Calculated properties

## SrZrF6 (strontium hexafluorozirconate) in Cmme, negative charge carriers (e⁻)
r²SCAN with spin–orbit coupling results
remark: The electrons are so heavy that they may hop rather than move in bands, which the calculation assumes
Seebeck coefficient at 300 K and a carrier concentration of 1e+18 cm⁻³: -768 μV/K
Seebeck coefficient at 300 K and a carrier concentration of 1e+19 cm⁻³: -569 μV/K
Seebeck coefficient at 300 K and a carrier concentration of 1e+20 cm⁻³: -371 μV/K
Seebeck coefficient at 300 K and a carrier concentration of 1e+21 cm⁻³: -173 μV/K

## ZnCdS2 in Pmc21, negative charge carriers (e⁻)
r²SCAN with spin–orbit coupling results
Seebeck coefficient at 300 K and a carrier concentration of 1e+18 cm⁻³: -275 μV/K
Seebeck coefficient at 300 K and a carrier concentration of 1e+19 cm⁻³: -108 μV/K
Seebeck coefficient at 300 K and a carrier concentration of 1e+20 cm⁻³: -28 μV/K

## Ca4GeP4 in P42/nmc, negative charge carriers (e⁻)
HSE06 with spin–orbit coupling results
Seebeck coefficient at 300 K and a carrier concentration of 1e+18 cm⁻³: -408 μV/K
Seebeck coefficient at 300 K and a carrier concentration of 1e+19 cm⁻³: -217 μV/K
Seebeck coefficient at 300 K and a carrier concentration of 1e+20 cm⁻³: -70 μV/K

## GeSe (germanium monoselenide) in R-3m, negative charge carriers (e⁻)
r²SCAN with spin–orbit coupling results
remark: The undoped crystal's own electrons and holes change the coefficient by 10 μV/K or more up to 10¹⁹ per cm³ at 300 K, up to 10²⁰ at 600 K and up to 10²⁰ at 900 K, and the second set's often at heavier doping and lower temperature too. Those values hang on the gap, and on giving electrons and holes the same relaxation time. r2SCAN usually makes a gap too narrow. HSE06 gives these bands a gap of 0.19 eV
Seebeck coefficient at 300 K and a carrier concentration of 1e+18 cm⁻³: -115 μV/K
Seebeck coefficient at 300 K and a carrier concentration of 1e+19 cm⁻³: -187 μV/K
Seebeck coefficient at 300 K and a carrier concentration of 1e+20 cm⁻³: -144 μV/K
Seebeck coefficient at 300 K and a carrier concentration of 1e+21 cm⁻³: -39 μV/K